Calculated properties

orthorhombic Al3IrSc4 [Pmmm] by r²SCAN => ε_2 at 0.5 eV excluding the intraband (Drude) term 22, ε_2 at 0.75 eV excluding the intraband (Drude) term 24, ε_2 at 1 eV excluding the intraband (Drude) term 22, ε_2 at 1.25 eV excluding the intraband (Drude) term 28, ε_2 at 1.5 eV excluding the intraband (Drude) term 33, ε_2 at 2 eV excluding the intraband (Drude) term 27
monoclinic KMgFeP2O8 [P2_1/c] by r2SCAN+U => number of electrons in occupied 2p states per O atom 5.1, centre of gravity of the occupied O 2p states with respect to the top of the valence band -2.79 eV